We ran r2SCAN+rVV10 on Cs2BeSiO4 in F-43m and found that its magnetic moment is 0.00 μB/atom.
We ran spin-polarised G₀W₀@r2SCAN on tavorite LiFe(PO₄)F (start: r²SCAN) and found that its margin from the conduction edge up to the lowest empty d level by G0W0 from r2SCAN is 0.00 eV.